First-principles data

formula; symmetry; case; functional; remark; result
bare Ti(0001); -; ordered monolayer of the phosphonic acid C10H6F17O3P (R-PO(OH)2 → RPO3H* + ½ H2, R = 1H,1H,2H,2H-perfluorodecyl), 3.37 molecules per nm², 1 per cell; rev-vdW-DF2; "not checked against measurements; r2SCAN+rVV10's magnetism here may be an artefact; a packing with broken molecules is lower, so the layer may not last; without spin, though the layer may be magnetic"; "monolayer formation energy per molecule from the uncoated substrate and the vapor (negative values favorable) -4.65 eV; monolayer formation energy per unit area from the uncoated surface and the gas (negative if favourable) -15.6 eV/nm²"
ferroelectric LiNbO3; R3c; Sn on Nb's site; r2SCAN with HSE06 band edges; "a charge may not be stable; the host's gap is unsure; the carriers probably lie mostly on the host's atoms; this method missed its lab check"; "(2+/+) defect level above the top of the valence band 0.98 eV; (2+/+) defect level below the bottom of the conduction band 4.05 eV"